First-principles data

H at a Σ = 19 (116)[1-10] symmetric tilt GB in body-centred cubic Mo (preferred segregation site, areal solute density 1/0.61 nm⁻²) was studied in DFT-r2SCAN, where its shortest H-Mo distance from the solute equals 1.95 Å, its Bader charge of the H solute equals -0.54 e and its Voronoi volume of the H solute equals 11.9 Å³.